Relaxed structures from a DFT study of N on Ga's site in GaN (P63mc)

They can include metastable forms, forms that only their symmetry keeps from distorting, and reference structures, such as a clean host or a free molecule. Many lattices were held, and may come from another functional. Learned potentials proposed many of the starting structures, and made any amorphous part.

A supercell with the defect (77 Ga and 79 N atoms, charge -2), relaxed in HSE06:
156
Lattice="11.1438 -2.7574 5.1846 -1.592 -8.2721 10.3692 6.3679 -5.5148 -10.3692" pbc="T T T"
N 7.965 -6.453 -8.411
Ga 6.392 -7.36 -7.755
N 6.37 -7.356 -5.811
N 9.553 -7.361 -5.825
N 12.744 -7.33 -5.819
N 4.739 -4.617 -5.793
Ga 6.377 -9.191 -5.175
Ga 4.772 -6.44 -5.169
Ga 7.96 -6.432 -5.181
Ga 11.126 -6.428 -5.19
N 6.359 -3.681 -3.258
N 6.381 -9.191 -3.245
N 9.557 -9.191 -3.229
N 12.738 -9.188 -3.223
N 15.916 -9.221 -3.183
N 4.775 -6.449 -3.217
N 7.958 -6.441 -3.227
N 11.137 -6.436 -3.233
N 3.179 -3.677 -3.219
Ga 7.952 -10.119 -2.587
Ga 11.14 -10.112 -2.589
Ga 14.319 -10.117 -2.568
Ga 6.368 -7.374 -2.571
Ga 9.544 -7.355 -2.588
Ga 12.72 -7.354 -2.567
Ga 15.944 -7.338 -2.594
Ga 4.778 -4.603 -2.6
Ga 7.944 -4.597 -2.615
Ga 4.777 -10.115 -2.532
N 6.53 -12.979 -0.694
N 4.766 -9.935 -0.69
N 7.961 -4.591 -0.658
N 11.15 -4.602 -0.654
N 7.967 -10.112 -0.638
N 11.148 -10.105 -0.636
N 14.321 -10.117 -0.626
N 9.557 -7.351 -0.634
N 12.727 -7.355 -0.622
N 3.166 -7.327 -0.632
N 6.399 -7.335 -0.626
N 4.794 -4.611 -0.64
N 3.211 -1.886 -0.629
Ga 7.917 -11.97 -0.009
Ga 14.332 -11.957 0.007
Ga 11.153 -11.947 0.004
Ga 3.21 -9.204 -0.012
Ga 6.332 -9.23 -0.008
Ga 9.538 -9.199 -0.001
Ga 12.734 -9.195 0.014
Ga 4.784 -6.457 -0.012
Ga 7.963 -6.428 -0.001
Ga 11.14 -6.434 0.01
Ga 14.324 -6.434 0.014
Ga 3.203 -3.698 -0.002
Ga 6.371 -3.678 -0.009
Ga 9.554 -3.689 -0.043
Ga 1.605 -0.903 -0.012
N 14.317 -11.958 1.938
N 9.549 -3.688 1.901
N 9.557 -14.708 1.953
N 7.961 -11.951 1.958
N 11.145 -11.947 1.957
N 3.17 -9.184 1.958
N 6.367 -9.188 1.96
N 9.546 -9.19 1.955
N 12.735 -9.196 1.961
N 1.592 -6.434 1.953
N 4.779 -6.433 1.953
N 7.963 -6.424 1.96
N 11.141 -6.437 1.958
N 3.194 -3.687 1.958
N 6.374 -3.673 1.956
N 4.753 -11.962 2.129
Ga 6.323 -12.853 2.545
Ga 4.767 -10.157 2.548
Ga 9.541 -12.862 2.582
Ga 12.743 -12.871 2.603
Ga 7.943 -10.12 2.581
Ga 11.137 -10.109 2.59
Ga 14.33 -10.133 2.61
Ga 3.189 -7.36 2.585
Ga 6.367 -7.364 2.58
Ga 9.551 -7.354 2.591
Ga 12.737 -7.357 2.596
Ga 1.602 -4.602 2.595
Ga 4.785 -4.599 2.591
Ga 7.974 -4.583 2.586
Ga 11.144 -4.585 2.605
Ga 3.184 -1.838 2.582
Ga 6.379 -1.829 2.582
N 14.192 -14.982 4.302
N 9.538 -12.861 4.547
N 7.947 -10.11 4.547
N 11.116 -10.071 4.545
N 9.544 -7.352 4.548
N 12.757 -7.381 4.546
N 3.189 -7.343 4.541
N 6.367 -7.347 4.543
N 1.602 -4.594 4.542
N 6.378 -12.886 4.558
N 12.666 -12.761 4.55
N 1.589 -10.105 4.559
N 4.765 -10.086 4.56
N 11.201 -4.706 4.55
N 4.798 -4.584 4.55
N 7.983 -4.586 4.551
Ga 4.767 -11.951 5.118
Ga 7.938 -11.953 5.175
Ga 11.1 -11.892 5.183
Ga 3.185 -9.183 5.19
Ga 6.35 -9.193 5.175
Ga 9.525 -9.183 5.179
Ga 12.738 -9.201 5.184
Ga 11.177 -6.493 5.188
Ga 1.6 -6.433 5.189
Ga 4.776 -6.429 5.182
Ga 7.951 -6.437 5.176
Ga 3.191 -3.678 5.188
Ga 6.391 -3.658 5.194
Ga 12.611 -14.537 5.281
Ga 9.639 -3.862 5.282
N 7.956 -11.946 7.138
N 11.131 -11.942 7.139
N 3.171 -9.184 7.145
N 6.363 -9.19 7.137
N 9.546 -9.187 7.135
N 1.603 -6.428 7.121
N 4.775 -6.431 7.134
N 7.955 -6.431 7.129
N 11.152 -6.445 7.142
N 12.706 -14.696 7.186
Ga 9.548 -12.868 7.768
Ga 12.739 -12.844 7.798
Ga 1.577 -10.103 7.795
Ga 4.761 -10.12 7.754
Ga 7.955 -10.108 7.767
Ga 11.147 -10.106 7.765
Ga -0.001 -7.355 7.835
Ga 6.362 -7.351 7.766
Ga 3.17 -7.347 7.795
Ga 9.552 -7.344 7.764
N 4.773 -10.119 9.71
N 7.971 -10.102 9.724
N 11.163 -10.114 9.705
N 3.226 -7.347 9.74
N 6.379 -7.345 9.712
N 9.561 -7.333 9.703
Ga 6.35 -9.182 10.324
Ga 9.592 -9.167 10.32
Ga 11.141 -11.945 10.374
Ga 3.177 -9.186 10.355
N 9.625 -9.152 12.238
N 11.132 -11.959 12.307
N 6.353 -9.188 12.268
Ga 8.042 -10.06 12.711
N 8.453 -10.543 14.675
